First-principles data

compound, symmetry, system, functional, remark, result
gaseous SnCl3(dmae), -, name: trichloro(2-dimethylaminoethoxo)tin, PBE0-D3(BJ)//ωB97X-D3(BJ), not checked against measurements, IE_v 9.86 eV; adiabatic ionization energy (AIE) including structural rearrangement of the cation 8.06 eV; VEA 0.46 eV; adiabatic electron affinity (AEA) 1.83 eV; vertical detachment energy (VDE) of the anion 2.98 eV
"initially bare Ir(100), after adsorbing 6.8 H per nm²", -, "reaction 1/2 H2(g) → H(surface), 1.18 nm² cell", r2SCAN+rVV10, this method missed its lab check, average ΔE of reaction over the coverage range from zero to the present coverage -0.80 eV; average reaction energy from 3.4 per nm² to this coverage -0.78 eV
diamond-cubic Ge, -, "point defect Cu_Ge, spin state with total moment 1 μB for defect charge -2 and 0 μB for defect charge -3", r2SCAN + one-dimensional multiphonon theory with HSE06 coupling, "one charge would lose its carrier to a band; the carrier changes its orbital on the way; from an extrapolated curve; such values missed their lab check badly, and real capture can be far faster", "direct non-radiative multiphonon capture cross-section for electrons at 300 K, defect initially in charge state -2 4.3e-21 cm²"
the gas-phase dissociative electron attachment e⁻ + TiCl3(OSiMe3) → TiCl2(OSiMe3) + Cl⁻, -, -, PBE0-D3(BJ)//ωB97X-D3(BJ), not checked against measurements, thermodynamic threshold (T = 0 K) 0.45 eV
wurtzite ZnO with Be on 33.3% of the cation sites, -, "stress-free, one quasi-random Zn32Be16O48 cell, single domain", DFT (PBEsol), not checked against measurements, "piezoelectric constant e33 1.00 C m⁻²; piezoelectric constant e31 -0.52 C m⁻²; piezoelectric constant e15 -0.36 C m⁻²; clamped-film piezoelectric coefficient e31,f -0.95 C m⁻²"
silicon dangling bond with two O back-bonds and one Si back-bond near the SiO2/Si(110) interface, -, "1.4 Å into the amorphous SiO2 from interface 1, total charge 0, reaction: Si-H → H in one of that atom's back bonds", r2SCAN meta-GGA, one path at one site in one model; the bonds that change differ from those named; the same calculation in HSE06 missed its lab check, "reaction energy, ΔE 1.79 eV"
Co at the (10-13)[1-210] symmetric tilt grain boundary in hcp Ru, -, "substituting for Ru, 4.5 solute atoms per nm²", DFT-LDA, the functionals differ on the solute's moment, magnetic moment of the Co solute 0.41 μB
CH3CCH adsorbed on the Co(0001) surface, -, -, rev-vdW-DF2, this method missed its lab check on binding energies, "G_ads (harmonic), 10 Pa, 200 °C -1.53 eV; G_ads (harmonic), 10 Pa, 300 °C -1.26 eV; G_ads (harmonic), 10 Pa, 400 °C -1.00 eV"
MoOBr4⁻(g) → MoOBr3⁻(g) + Br(g), -, -, ωB97M-V//ωB97X-D3(BJ), "not checked against measurements; unsure, as CCSD(T) disagrees", D(0 K) 2.42 eV
HfSiO4, I41/amd, "point defect B_Si, charge -1, atom: O with 1 B at 1.51 Å and 2 Hf at 2.11 to 2.19 Å, 1.5 Å from the defect", HSE06 ΔSCF on r2SCAN geometries, such values missed their lab check, O 1s core-level shift (CLS) referenced to the ideal bulk crystal -1.10 eV
amorphous In2O3, -, "In atom (bonded to 5 O; 2.67 Å from the defect) at interstitial H (charge -1; as a hydroxyl; nearest metals In at 2.7 Å, In at 2.7 Å, In at 2.8 Å, In at 3.0 Å and In at 3.1 Å)", HSE06 on r2SCAN geometries, "such values missed their lab check, which had only other elements; a learned potential made the glass; it may ionize in a larger cell; metals trap two of the electrons, and in HSE06 such forms are almost never as stable as charge +1", ¹¹⁵In NQCC (C_Q) 243 MHz
SiI(CH3)3* dissociation into SiI(CH3)2* and CH3* on Mo(110), -, -, RPBE//rev-vdW-DF2, not checked against measurements, ΔE of reaction with adsorbates at infinite separation 1.22 eV
"amorphous multicomponent oxide with In, Ga and Zn cations in a mole ratio of 1:1:2", -, "Ga atom (with a share of the trapped electrons; neighbours O at 1.90, 1.93 and 2.06 Å; nearest metal Zn at 2.67 Å; 3.5 Å from the defect) at an O vacancy holding one H (charge -1; as H on metal; the missing O was bonded to 2 Ga and 1 Zn; nearest metals Ga at 1.6 Å, Zn at 2.0 Å, In at 3.0 Å, Zn at 3.2 Å and Zn at 3.4 Å)", HSE06 on r2SCAN geometries, "such values missed their lab check; a learned potential made the glass; it may ionize in a larger cell; metals trap two of the electrons, and in HSE06 such forms are almost never as stable as charge +1; includes a lasting rearrangement of the glass; the sign means little, as η is near 1", NQCC C_Q for Ga-71 21.7 MHz; electric-field-gradient (EFG) asymmetry η 0.94
"amorphous multicomponent oxide with In, Ga and Zn cations in a mole ratio of 3:1:2", -, "O atom (bonded to 1 In, 1 Ga and 1 Zn; to 1 In, 1 Ga and 2 Zn without the defect; 3.10 Å from the defect) at interstitial H (charge +1; as a hydroxyl; nearest metals In at 2.5 Å, Zn at 2.5 Å, Zn at 2.5 Å, Ga at 2.7 Å and Ga at 3.0 Å)", HSE06 on r2SCAN geometries, such values missed their lab check; a learned potential made the glass, ¹⁷O QCC (C_Q) 4.03 MHz
tantalum nitride Ta4N3, I4/mmm, "point defect Ni_Ta, ordered alloy, most stable of the symmetry-inequivalent sites", optB86b-vdW on r2SCAN geometries, not checked against measurements, "E_sol(Ni), μ_Ni = E_bulk(Ni), μ_Ta = E_bulk(Ta) 1.54 eV"
"amorphous multicomponent oxide with In, Ga and Zn cations in a mole ratio of 1:2:1", -, "Ga atom (bonded to 4 O; 3.89 Å from the defect) at an O vacancy holding two H (charge +2; as one H on metal and a hydroxyl; the missing O was bonded to 1 Ga and 3 Zn; nearest metals Zn at 1.8 Å, Zn at 1.9 Å, Zn at 2.1 Å, Ga at 2.4 Å and In at 3.4 Å)", HSE06 on r2SCAN geometries, such values missed their lab check; a learned potential made the glass, NQCC C_Q for Ga-71 13.6 MHz
"initially bare W(110), after adsorbing 10.6 O per nm²", -, 0.85 nm² cell, r2SCAN+rVV10, from a provisional projection, bond-averaged O-W ICOHP for added O atoms with W coordination number 3 -4.13 eV; ICOBI-derived mean bond order of O–W bonds formed by added O having 3 W in the first coordination shell 0.51
neutral Be atom interacting with a neutral In atom in vacuum, -, "lowest state identified, atoms colliding head-on, vs. initial relative kinetic energy", scalar-relativistic MP2, not checked against measurements, minimum approach distance at an energy of 1000 eV 0.3658 Å; minimum approach distance at an energy of 3000 eV 0.228 Å
bare AlN (11-20) surface, -, "neutral C atom on N's site, lateral cell size 1.07 nm²", r2SCAN+rVV10, this method missed its lab check, segregation energy from the fifth atomic layer to the top atomic layer (negative if favourable) -1.04 eV; segregation energy from the fifth atomic layer to the second atomic layer (negative if favourable) -0.23 eV; segregation energy from the fifth atomic layer to the third atomic layer (negative if favourable) -0.16 eV; segregation energy from the fifth atomic layer to the fourth atomic layer (negative if favourable) -0.02 eV
the gas-phase dissociation TiF4(PH3) → TiF3(PH3) + F, -, -, B2GP-PLYP-D3(BJ)//ωB97X-D3(BJ), not checked against measurements, 0 K bond dissociation energy 5.47 eV
gas-phase ion-pair formation e⁻ + RuMe2 → RuMe⁺ + CH3⁻ + e⁻, -, -, r2SCAN-D4//ωB97X-D3(BJ), not checked against measurements; a ground state's spin is unsure, thermodynamic threshold (T = 0 K) 9.89 eV
C2H2 adsorbed at the bare (0001) face of α-Al2O3, -, "not dissociated, surface concentration 0.73E14 cm-2", RPBE-D3//r2SCAN+rVV10, -, "adsorption energy, defined as E(adsorbate/surface) − E(surface) − E(free adsorbate) -0.90 eV"
gaseous PtMe⁺, -, "singlet, cation of: methylplatinum", PBE0-D3(BJ)//ωB97X-D3(BJ), lacks the spin-orbit correction, electronic energy difference (triplet minus singlet) 0.12 eV
OsAl, Pm-3m, F trapped at a vacancy of Os, RPBE on rescaled r2SCAN geometries, not checked against measurements, log10 of the vacancy concentration per host atom required to trap 50% of the F at 100 °C -43.8; log10 of the vacancy concentration per host atom required to trap 50% of the F at 400 °C -24.8; log10 of the vacancy concentration per host atom required to trap 50% of the F at 800 °C -15.9
interstitial H in amorphous In-Ga-Zn oxide (In:Ga:Zn = 2:3:1), -, "174-atom sample no. 1, Fermi level at the conduction band minimum, against ½H2", DD-PBE0, a learned potential made the glass; not checked against measurements, "E_form (q = +1, most stable site) -0.42 eV; lowest formation energy over sites at charge -1, considering only hydride configurations at -1 0.48 eV"
diamond (C), -, "point defect Ga_C, charge -1, defect conc. 1E20 cm-3, w/o free-carrier scattering", HSE06 (partly with r2SCAN force constants) + T-matrix and Boltzmann transport, the same calculation in r2SCAN missed its lab check on dopants that give free carriers, "avg. phonon-defect scattering rate (ΔIFC only, f = 4 THz) 0.097 ns⁻¹; avg. phonon-defect scattering rate (ΔIFC only, f = 6 THz) 0.51 ns⁻¹; avg. phonon-defect scattering rate (ΔIFC only, f = 8 THz) 1.8 ns⁻¹; avg. phonon-defect scattering rate (ΔIFC only, f = 12 THz) 14 ns⁻¹; avg. phonon-defect scattering rate (ΔIFC only, f = 16 THz) 120 ns⁻¹; avg. phonon-defect scattering rate (ΔIFC only, f = 24 THz) 84 ns⁻¹"
interstitial H near the interface of amorphous Al2O3 on amorphous InGaZn4O7, -, "1.7 Å into the amorphous InGaZn4O7 from interface 2, bonded to 1 O at charge +1, bonded to 2 Zn at charge -1", HSE06 hybrid DFT, one site in one model; its depth differs with its charge, "net spin moment of the cell at charge +1 0.00 μB; shortest bond length of the H atom, to O, charge state +1 0.963 Å; q_IAO(H), charge state +1 0.38 e"
4H-SiC, -, "Si_C–F_i pair, 4H polytype, charge +1, Cs symmetry, local vibrational mode: the 2nd highest of 2, in a phonon gap", RPBE at r2SCAN's lattice, "its lab check passed, but had no case like this", harmonic vibrational frequency 665 cm^-1
charge-compensated Y/Ge co-doped polar orthorhombic ZrO2 (Pca2_1) with Y on 12.5% and Ge on 6.25% of cation sites and vacancies on 3.12% of O sites, -, "unstressed, one Zr26Y4Ge2O62 special quasi-random structure, single-domain, long axis labelled 1, positive 3 along the polarization relative to the fluorite parent phase", DFT-LDA, not checked against measurements; the polar phase is strongly distorted, elastic stiffness constant C44 60 GPa; elastic stiffness constant C55 61 GPa; elastic stiffness constant C66 82 GPa
gaseous Ni(CO)3(PH3), -, name: tricarbonyl(phosphine)nickel, PBE0-D3(BJ)//ωB97X-D3(BJ), not checked against measurements; the double hybrid and the other functionals disagree, IE_v 7.96 eV; IE_ad 7.48 eV
zinc indium gallium oxide ZnInGaO4, R3m, "point defect La_Zn, ordered cell, defect charge +1", PBEsol (partly with r2SCAN force constants) + T-matrix, "not checked against measurements; the defect's scattering is probably a little low; a weak resonance can come from the cell's size; the real, disordered material conducts heat much less well", phonon frequency at the scattering resonance 1.5 THz
monoclinic HfO2, P21/c, "point defect Ru_i, spin state with total moment 1 μB for defect charge -1 and 0 μB for defect charge -2", r2SCAN meta-GGA, one charge is never the lowest (negative U); the host also self-traps holes; such energies were too low in their lab check, "vertical transition energy for radiative hole capture, initial charge state -2 2.92 eV"